DFT results

compound  space group  case  theory  average DOS within approximately ±0.2 eV of the Fermi level [states/eV per atom]  energy relative to the unstrained structure [meV/atom]  average in-plane stress (σ_xx + σ_yy)/2 (tensile > 0) [GPa]
Cu₅AgNi  R3m, #160  -1% biaxial strain parallel to (0001)  GGA-PBEsol  0.436  2.305  -3.345